| formula | symmetry | case | method | calculated widest DOS gap near the Fermi level EF [eV] | calculated E_gap (HOMO-LUMO) [eV] |
|---|---|---|---|---|---|
| AlAs₂GaIn₄P₄ | #3 | neutral Ga antisite on the In site (site 1 of 2), calculated in a cell of 24 atoms | HSE06@PBE | 1.345 | 1.345 |
| H₂LiN | #138 | - | GGA-PBE | 3.473 | 3.473 |
| Al5P3As2 | R3m | - | HSE06@PBE | 2.043 | 2.043 |
| BiBr₉Cs₃Sb | #156 | - | GGA-PBE | 2.329 | 2.329 |